DFT results

| formula | system | functional | remark | result |
|---|---|---|---|---|
| gaseous SbH(iPr)2⁺ | doublet, cation of: hydridodiisopropylantimony | ωB97X-D3(BJ) | - | distance between the central Sb atom and a coordinating H atom 1.687 angstrom; distance between the central Sb atom and a coordinating C atom 2.139 angstrom; carbon–antimony–carbon angle 113 degrees; smallest C–Sb–H valence angle 105 degrees; largest angle subtended at Sb by C and H 106 degrees |
| a single Mn adatom on Cu(111) under 1.5% of biaxial compression | - | transition-state theory on PBEsol with r²SCAN+rVV10's prefactor | not checked against measurements; only a scale, as the barrier is under 3 kT | site-to-site jump frequency per path along the easiest direction at 25 °C 5.8e+11 s⁻¹; site-to-site jump frequency per path along the easiest direction at 100 °C 7.1e+11 s⁻¹; site-to-site jump frequency per path along the easiest direction at 250 °C 9e+11 s⁻¹; site-to-site jump frequency per path along the easiest direction at 400 °C 1e+12 s⁻¹ |